Compound	Space group	Case	Functional	Result
WPo3Se8	R-3m	-	rev-vdW-DF2	average volume per atom 28.6 Å³/atom
RaNiCl₆	R-3m, #166	-	r²SCAN+rVV10	calculated direct gap Eg,dir 0.154 eV
Be₂CuGaTe₄	I-42m, #121	-	r²SCAN	bulk modulus K 57 GPa
W₇Rh₆	R-3m, #166	on the lattice of Hf7Rh6	r²SCAN	D(E) averaged from about 0.4 eV below to about 0.4 eV above EF 0.895 states/eV per atom
Ca2MgAg4Ga3	P-4m2	-	LDA	formation energy from the elements -0.32 eV atom⁻¹
Hf₃NiN	Cmcm, #63	-	PET-OMAD-S (machine-learned potential)	average volume per atom 15.2 Å³/atom
HfZr3O8	P1	+1.5% biaxial strain in the (001) plane	MACE-MPA-0 (machine-learned potential)	average volume per atom 11.9 Å³/atom
VNiGe	Pnma	-	r²SCAN	D(E) averaged from about 0.4 eV below to about 0.4 eV above EF 0.743 states/eV per atom